Q: What does r2SCAN molecular dynamics give for one impact of a neutral 25 eV Ar atom on fluorinated (-111) facet of m-HfO2 carrying 18.3 F per nm² (off-normal angle 55°, line of incidence missing F at 1.2 Å above the top by 1.85 Å and F at 0.9 Å above the top by 0.91 Å, substrate at 0 K, z measured downward from the highest host atom, z < 0 above) (remark: the total energy wasn't well conserved; one trajectory, not a mean)?
A: The E_k(slab) after 165.5 fs is 9.31 eV, the E_k(slab) after 207.5 fs is 10.06 eV and the E_k(slab) after 249.5 fs is 6.38 eV.

Task: estimate the r2SCAN molecular dynamics result for one impact of a neutral 25 eV F atom on adsorbate-free buckled-dimer Si(100)-p(2×2) surface (impact along the surface normal, target point offset 0.1 Å from the highest Si, initial lateral distances 0.10 Å to top Si and 1.82 Å to subsurface Si (1.4 Å deep), substrate temperature 0 K, depths referenced to the highest host atom, positive inward) (remark: the pseudopotentials make the closest collision's repulsion too low; one trajectory, not a mean).
Answer: E_k(slab) after 39.8 fs 15.92 eV, E_k(slab) after 80.1 fs 11.28 eV and E_k(slab) after 330.5 fs 5.90 eV